First-principles data

According to HSE06, Br6KPb2Tl (R3) has a calculated direct gap Eg,dir of 3.174 eV.
According to PBEsol+D3(BJ), Li2SrCaBi2 (P-3m1) has a calculated direct gap Eg,dir of 0.573 eV.
At the AM05+SOC level, Cl2LiNa (I-42d) shows a calculated direct gap Eg,dir of 5.303 eV.
According to MS2, Ca2SnSe3 (P-3m1) has a calculated direct gap Eg,dir of 1.511 eV.
At the HSE06 level, chalcopyrite zinc tin nitride (-1% (001) biaxial strain) shows a calculated direct gap Eg,dir of 1.226 eV, an E_strain of 1.516 meV per atom and a mean in-plane stress (negative in compression) of -1.821 GPa.
According to r²SCANh+SOC, dibismuth triselenide (P21/m) (-3% (100) biaxial strain) has a calculated direct gap Eg,dir of 1.057 eV, an E_strain of 10.69 meV per atom and a mean in-plane stress (negative in compression) of -1.738 GPa. When unstrained Bi2Se3 (R-3m) is measured, the band gap is 0.29 eV.
At the HSE06 level, BeGe2MgP4 (I-4) (lattice parameters set to MgBeSn2P4 values) shows a calculated direct gap Eg,dir of 1.810 eV.
At the r²SCAN level, tetragonal platinous sulfide (under +1.5% shear between [110] and [001]) shows a calculated direct gap Eg,dir of 0.693 eV. As measured, unstrained PtS (P42/mmc) has a band gap of 0.64 eV (thermal gap).